{"compound": "amorphous SiO2 network averaging 1/6 OH group per Si atom (model stoichiometry Si36O75H6)", "system": "one NH3 molecule, most stable site in a single supercell, center 1.99 Å from the nearest unperturbed host atom, shortest guest–host distance d(N–H) = 1.57 Å", "method": "r2SCAN+rVV10", "remark": "not checked against measurements; the glass is a bond-switching model", "E_sol (vs. free gas, < 0 if bound) [eV]": -0.74, "ZPE correction to the solution energy [eV]": 0.11}
{"compound": "Ni3Si (trinickel silicide)", "space_group": "Pm-3m", "system": "one F atom captured by the Si monovacancy, F coordination: 12 Ni, incl. E_f(V_Si) vs. elemental Si, F source: HF, H2 released", "method": "PBEsol on rescaled r2SCAN geometries", "remark": "not checked against measurements", "solution energy E_sol excluding zero-point energy [eV]": 5.92}
{"compound": "RuAl (ruthenium aluminide)", "space_group": "Pm-3m", "system": "substitutional Cu impurity at the Al site (Cu_Al)", "method": "PBEsol on r2SCAN geometries", "remark": "not checked against measurements", "Cu impurity formation energy, referenced to bulk Cu and bulk Al [eV]": 2.26}
{"compound": "Ta2N", "space_group": "P-31m", "system": "Ag on Ta's site", "method": "DFT (r2SCAN)", "remark": "not checked against measurements", "Ag impurity formation energy, referenced to bulk Ag and bulk Ta [eV]": 3.38}
{"compound": "NiAl (nickel monoaluminide)", "space_group": "Pm-3m", "system": "substitutional Mg impurity at the Ni site (Mg_Ni)", "method": "PBEsol on r2SCAN geometries", "remark": "not checked against measurements", "Mg impurity formation energy, referenced to bulk Mg and bulk Ni [eV]": 2.16}
{"compound": "Nb4N3", "space_group": "I4/mmm", "system": "interstitial Cu atom (Cu_i)", "method": "RPBE on r2SCAN geometries", "remark": "not checked against measurements", "impurity formation energy of Cu with μ_Cu = E_bulk(Cu) [eV]": 2.90}
{"compound": "a-Si4O5N2", "system": "one N2 molecule, most stable site in a single supercell, center 3.17 Å from the nearest unperturbed host atom, shortest guest–host distance d(N–O) = 3.05 Å", "method": "rev-vdW-DF2 on r2SCAN+rVV10 geometries", "remark": "not checked against measurements; a learned potential made the glass", "E_sol (vs. free gas, < 0 if bound) [eV]": -0.27}
{"compound": "CoSi2 (cobalt disilicide)", "space_group": "Fm-3m", "system": "substitutional Pt impurity at the Si site (Pt_Si), chemical potentials bounded by the elemental phases or spontaneous vacancy formation, competing compounds not considered", "method": "PBEsol on r2SCAN geometries", "remark": "not checked against measurements", "Pt impurity formation energy in the Co-rich limit, referenced to bulk Pt [eV]": 0.27, "Pt impurity formation energy in the Si-rich limit, referenced to bulk Pt [eV]": 1.14}
{"compound": "Al3Ni2", "space_group": "P-3m1", "system": "one C atom captured by the Ni monovacancy, C adjacent to 4 Al, counting the cost of creating the vacancy, diamond as C source, pure Ni as sink for the removed atom", "method": "r2SCAN+rVV10 on rescaled r2SCAN geometries", "remark": "not checked against measurements", "solution energy E_sol excluding zero-point energy [eV]": 3.93}
{"compound": "interstitial Al in amorphous Si4O5N2", "system": "in the 0 charge state, mean over the most stable site of each cell", "method": "DFT (r2SCAN)", "remark": "not checked against measurements; a learned potential made the glass; charge or spin leaves the guest in some cells", "solution energy with bulk aluminum as the reference state [eV]": 0.08, "solution energy (atomic Al reference) [eV]": -3.51}
{"compound": "CuAl2 (copper dialuminide)", "space_group": "I4/mcm", "system": "substitutional Ta impurity at the Al site (Ta_Al)", "method": "optB86b-vdW on r2SCAN geometries", "remark": "not checked against measurements", "Ta impurity formation energy, referenced to bulk Ta and bulk Al [eV]": 0.55}
{"compound": "TiSi2", "space_group": "Fddd", "system": "Au on Si's site, rich limits set by the pure elements or spontaneous vacancies, ignoring other compounds", "method": "optB86b-vdW on r2SCAN geometries", "remark": "not checked against measurements", "Au impurity formation energy in the Ti-rich limit, referenced to bulk Au [eV]": 0.81, "Au impurity formation energy in the Si-rich limit, referenced to bulk Au [eV]": 1.63}
{"compound": "interstitial Zn atom in normal-density a-SiO2 generated by bond switching", "system": "in charge state +2, EF = (E_VBM + E_CBM)/2, averaged over the most favourable site per cell", "method": "PBEsol on r2SCAN geometries", "remark": "not checked against measurements; the glass is a bond-switching model", "solution energy with bulk zinc as the reference state [eV]": 3.00, "solution energy (atomic Zn reference) [eV]": 1.41}
{"compound": "a-Ta2O5", "system": "one N2 molecule, most stable site in a single supercell, center 2.61 Å from the nearest unperturbed host atom, shortest guest–host distance d(N–O) = 2.59 Å", "method": "r2SCAN+rVV10", "remark": "not checked against measurements; a learned potential made the glass", "E_sol (vs. free gas, < 0 if bound) [eV]": -0.09, "ZPE correction to the solution energy [eV]": 0.05}
{"compound": "interstitial Ge in amorphous SiO2", "system": "in charge state +3, EF = (E_VBM + E_CBM)/2, averaged over the most favourable site per cell", "method": "PBEsol on r2SCAN geometries", "remark": "not checked against measurements; a learned potential made the glass; charge or spin leaves the guest in some cells", "solution energy with bulk germanium as the reference state [eV]": 7.94, "solution energy (atomic Ge reference) [eV]": 3.79}
{"compound": "additional La atom in F-doped silica glass (SiOF) with 7% F", "system": "in charge state +1, EF = (E_VBM + E_CBM)/2, averaged over the most favourable site per cell", "method": "HSE06 on r2SCAN geometries", "remark": "not checked against measurements; the glass is a bond-switching model", "solution energy (atomic La reference) [eV]": -5.49}
{"compound": "WSi2", "space_group": "I4/mmm", "system": "Ru on Si's site, rich limits set by the pure elements or spontaneous vacancies, ignoring other compounds", "method": "RPBE on r2SCAN geometries", "remark": "not checked against measurements; may not be converged with the cell's size", "Ru impurity formation energy in the W-rich limit, referenced to bulk Ru [eV]": 2.37, "Ru impurity formation energy in the Si-rich limit, referenced to bulk Ru [eV]": 2.82}
{"compound": "ZrB2 (zirconium diboride)", "space_group": "P6/mmm", "system": "interstitial H atom (H_i), lowest-energy site, H coordinated by 1 B, relative to gas-phase H2", "method": "PBEsol on rescaled r2SCAN geometries", "remark": "not checked against measurements", "solution energy E_sol excluding zero-point energy [eV]": 1.20, "solution energy including r2SCAN zero-point energy [eV]": 1.34}
{"compound": "Si32P4O74 model of phosphosilicate glass with one phosphorus atom per eight silicon atoms", "system": "one HF molecule, most stable site in a single supercell, center 2.43 Å from the nearest unperturbed host atom, shortest guest–host distance d(H–O) = 1.53 Å", "method": "PBE0-D3(BJ) on r2SCAN+rVV10 geometries", "remark": "not checked against measurements; the glass is a bond-switching model", "E_sol (vs. free gas, < 0 if bound) [eV]": -0.69}
{"compound": "TiAl3", "space_group": "I4/mmm", "system": "In on Al's site, the lowest of the inequivalent sites, rich limits set by the pure elements or spontaneous vacancies, ignoring other compounds", "method": "PBEsol on r2SCAN geometries", "remark": "not checked against measurements", "In impurity formation energy in the Ti-rich limit, referenced to bulk In [eV]": 0.11, "In impurity formation energy in the Al-rich limit, referenced to bulk In [eV]": 0.65}
{"compound": "porous organosilicate glass (SiCOH) with two methyl groups to three Si (modelled as Si27C18O45H54)", "system": "one CO molecule, at one cell's lowest site, centred 3.28 Å from the nearest atom of the undisturbed glass, closest contact C to H 3.03 Å", "method": "rev-vdW-DF2 on r2SCAN+rVV10 geometries", "remark": "not checked against measurements; the glass is a bond-switching model", "E_sol (vs. free gas, < 0 if bound) [eV]": -0.23}
{"compound": "MoN (molybdenum mononitride)", "space_group": "Pnma", "system": "one H atom captured by the Mo monovacancy, Mo vacancy creation plus H insertion beside 1 N, chemical potentials set by H2 gas and pure molybdenum", "method": "RPBE on rescaled r2SCAN geometries", "remark": "not checked against measurements; the defect's cell may have distorted, which slightly raises its energy", "solution energy E_sol excluding zero-point energy [eV]": 1.30, "solution energy including r2SCAN zero-point energy [eV]": 1.47}
{"compound": "a-AlN", "system": "one H2 molecule, most stable site in a single supercell, center 2.36 Å from the nearest unperturbed host atom, shortest guest–host distance d(H–N) = 2.20 Å", "method": "r2SCAN on r2SCAN+rVV10 geometries", "remark": "not checked against measurements; a learned potential made the glass; for the intact gas, which may also react with the glass", "E_sol (vs. free gas, < 0 if bound) [eV]": 0.74}
{"compound": "a-GeS2", "system": "one Ar atom, most stable site in a single supercell, center 3.58 Å from the nearest unperturbed host atom, shortest guest–host distance d(Ar–S) = 3.61 Å", "method": "rev-vdW-DF2 on r2SCAN+rVV10 geometries", "remark": "not checked against measurements; a learned potential made the glass", "E_sol (vs. free gas, < 0 if bound) [eV]": -0.25}
{"compound": "Ir (iridium)", "space_group": "Fm-3m", "system": "one oxygen atom captured by a single vacancy, O coordination: 3 Ir, incl. E_f(vacancy), O source: O2 gas", "method": "DFT (r2SCAN)", "remark": "not checked against measurements", "solution energy E_sol excluding zero-point energy [eV]": 1.86, "dissolution energy including zero-point vibrational energy [eV]": 1.91}
{"compound": "extra Mo atom in amorphous phosphosilicate with eight Si per P", "system": "in the 0 charge state, mean over the most stable site of each cell", "method": "DD-PBE0 on r2SCAN geometries", "remark": "not checked against measurements; the glass is a bond-switching model; an electronic state is unsure", "solution energy (atomic Mo reference) [eV]": -0.81}
{"compound": "interstitial Zr in amorphous Ta4N5", "system": "initially placed in the largest voids and relaxed, averaged over sites", "method": "DFT (r2SCAN)", "remark": "not checked against measurements; a learned potential made the glass; the glass settled further at some sites", "solution energy with bulk zirconium as the reference state [eV]": -1.24}
{"compound": "ZrN (zirconium nitride)", "space_group": "Fm-3m", "system": "substitutional Ni impurity at the Zr site (Ni_Zr), chemical potentials bounded by the elemental phases or spontaneous vacancy formation, competing compounds not considered", "method": "DFT (r2SCAN)", "remark": "not checked against measurements", "Ni impurity formation energy in the Zr-rich limit, referenced to bulk Ni [eV]": 3.30, "Ni impurity formation energy in the N-rich limit, referenced to bulk Ni [eV]": 1.08}
{"compound": "BPSG oxide with atomic ratios B/Si = 3/14 and P/Si = 2/14 (simulation cell Si28B6P4O75)", "system": "one CO molecule, most stable site in a single supercell, center 3.05 Å from the nearest unperturbed host atom, shortest guest–host distance d(C–B) = 2.91 Å", "method": "r2SCAN+rVV10", "remark": "not checked against measurements; the glass is a bond-switching model", "E_sol (vs. free gas, < 0 if bound) [eV]": -0.31, "ZPE correction to the solution energy [eV]": 0.03}
{"compound": "interstitial La in amorphous Ru50Ta50", "system": "initially placed in the largest voids and relaxed, averaged over sites", "method": "PBEsol on r2SCAN geometries", "remark": "not checked against measurements; a learned potential made the glass", "solution energy with bulk lanthanum as the reference state [eV]": 1.62}
{"compound": "an extra Ni atom in hydrogenated amorphous silicon carbonitride (SiCN:H) with 39% H", "system": "charge +1, Fermi level at mid-gap, mean over cells' lowest sites", "method": "HSE06 on r2SCAN geometries", "remark": "not checked against measurements; the glass is a bond-switching model; the glass settled further in some cells", "solution energy (atomic Ni reference) [eV]": -1.90}
{"compound": "NbN (niobium nitride)", "space_group": "P-6m2", "system": "substitutional Al impurity at the Nb site (Al_Nb)", "method": "RPBE on r2SCAN geometries", "remark": "not checked against measurements", "Al impurity formation energy, referenced to bulk Al and bulk Nb [eV]": 2.40}